Calculated properties

bare Si(100), with buckled dimers (p(2×2)), Cl atom (bonded to Si of the surface) of the adsorbed product of the step SiCl3* → SiCl2* + Cl* (earlier: Si2Cl6 dissociates at its bond to SiCl3; SiCl3 = trichlorosilyl), coverage 0.85 per nm² by r2SCAN+rVV10 (remark: the product may have lower forms) -> adsorbate–surface Cl–Si bond length 2.08 Å, height above the topmost non-hydrogen atom of the adsorbate-free surface 1.6 Å
(101)-oriented α-cristobalite SiO₂ with surface concentrations of 2.4 × 10¹⁴ OSi(CH3)3/cm² and 2.4 × 10¹⁴ OH/cm², Cl atom (bonded to Si; accepting an H bond from O; one of 2 alike) of intact adsorbed SiCl2, surface coverage 0.61 nm⁻² by r2SCAN+rVV10 (remark: one of several forms of this termination; at best metastable, as a reacted form is lower) -> bond distance R(Cl–Si) 2.16 Å, H···A distance as acceptor A in O–H···A 2.50 Å, height above the topmost non-hydrogen atom of the adsorbate-free surface -1.3 Å
hydroxylated α-Al₂O₃(11̄02) surface with 4.1 terminal and 4.1 bridging OH groups per nm², Cl atom (in ClH2Si; bonded to Si) of reacted SiH2Cl2 (split into ClH2Si (on O) and Cl (on Al)), surface coverage 0.82 nm⁻² by r2SCAN+rVV10 (remark: other products may be lower) -> bond distance R(Cl–Si) 2.07 Å, height above the topmost non-hydrogen atom of the adsorbate-free surface 1.0 Å
hydroxylated wurtzite ZnO(10-10), with 3.0 terminal OH, 3.0 bridging OH and 3.0 H2O per nm², Cl atom (in Cl5Si2; bonded to Si; one of 5 alike) of the adsorbed product of the step O-H* + Si2Cl6 → O-Si(SiCl3)Cl2* + HCl (SiCl3 = trichlorosilyl), coverage 0.75 per nm² by r2SCAN+rVV10 (remark: the product may have lower forms) -> bond distance R(Cl–Si) 2.06 Å, height above the topmost non-hydrogen atom of the adsorbate-free surface 2.4 Å
hydroxylated hexagonal La₂O₃(0001) (10.0 OH/nm²), Cl atom (in Cl5Si2; bonded to Si; accepting an H bond from O; one of 4 alike) of the adsorbed product of the step O-H* + Si2Cl6 → O-Si(SiCl3)Cl2* + HCl (SiCl3 = trichlorosilyl), surface coverage 0.83 nm⁻² by r2SCAN+rVV10 (remark: one of several forms of this termination; the surface is metastable, as it has a lower form; the product may have lower forms) -> bond distance R(Cl–Si) 2.14 Å, H···A distance as acceptor A in O–H···A 2.33 Å, height above the topmost non-hydrogen atom of the adsorbate-free surface 2.2 Å